DFT results

formula  space group  case  theory  remark  result
beta-gallium(III) oxide  -  (Zn_Ga–H_i) defect complex, 4-coordinate Ga site, mean Ga–O bond length 1.84 Å, spin-only moments 1 μB (charge +1) and 0 μB (charge 0)  r2SCAN  such barriers missed their lab check, and real ones can be far lower  classical electron capture barrier at charge +1 from the configuration coordinate diagram 0.68 eV
ordered Hf0.5Zr0.5O2  Pc  (Mg_Hf–H_i) defect complex, spin-polarized, total moment 1 μB at charge state +2 and 0 μB at charge state +1, not the lowest-energy structure but a metastable one at charge state +1  HISS  the host also self-traps holes; such barriers missed their lab check, and real ones can be far lower  height of the crossing point above the initial-state minimum in the configuration coordinate diagram, hole capture at q = +1 0.03 eV; Marcus barrier for valence-band hole capture by the +1 charge state 0.02 eV
BN  F-43m  Mn on B's site, net spin 2 μB at charge +2 and 1 μB at charge +1  DD-r2SCAN  such barriers missed their lab check, and real ones can be far lower  height of the crossing point above the initial-state minimum in the configuration coordinate diagram, hole capture at q = +1 0.15 eV; Marcus barrier for valence-band hole capture by the +1 charge state 0.12 eV
InGaZnO4  P2/m  N on O's site next to Zn on Ga's site, with its cations ordered, on the O site with 2 Ga + 2 Zn neighbours at a mean 1.99 Å, net spin 2 μB at charge 0 and 1 μB at charge -1, in a metastable form at charge -1  r2SCAN  one charge is never the lowest (negative U); the pair isn't bound at some charges; such barriers missed their lab check, and real ones can be far lower  classical electron capture barrier at charge 0 from the configuration coordinate diagram 0.12 eV; ΔEb for e⁻ capture (Marcus), initial charge state 0 0.16 eV; Marcus barrier for valence-band hole capture by the -1 charge state 0.00 eV
carbon  Fd-3m  Cl_C, spin state with total moment 2 μB for defect charge -1 and 1 μB for defect charge -2  HSE06  the carrier changes its orbital on the way; such barriers missed their lab check, and real ones can be far lower  classical electron capture barrier at charge -1 from the configuration coordinate diagram 0.02 eV; ΔEb for e⁻ capture (Marcus), initial charge state -1 0.02 eV
α-quartz silicon dioxide  P3221  (S_O–Sn_Si) defect complex, spin-polarized, total moment 0 μB at charge state +2 and 1 μB at charge state +1, not the lowest-energy structure but a metastable one at charge state +2  HSE06  it has rearranged away from the named sites; one charge is never the lowest (negative U); one vibration describes it poorly; such barriers missed their lab check, and real ones can be far lower  height of the crossing point above the initial-state minimum in the configuration coordinate diagram, hole capture at q = +1 1.30 eV
disilicon dinitride oxide  Cmc21  O_N, spin state with total moment 0 μB for defect charge +1 and 1 μB for defect charge 0  HSE06  one charge is never the lowest (negative U); one vibration describes it poorly; such barriers missed their lab check, and real ones can be far lower  height of the crossing point above the initial-state minimum in the configuration coordinate diagram, hole capture at q = 0 0.87 eV
monoclinic zirconium dioxide  -  C_i, spin-polarized, total moment 1 μB at charge state -3 and 0 μB at charge state -4, not the lowest-energy structure but a metastable one at charge state -4  r2SCAN  one charge is never the lowest (negative U); the same atoms are lower as another defect; such barriers missed their lab check, and real ones can be far lower  classical electron capture barrier at charge -3 from the configuration coordinate diagram 0.07 eV; ΔEb for e⁻ capture (Marcus), initial charge state -3 0.07 eV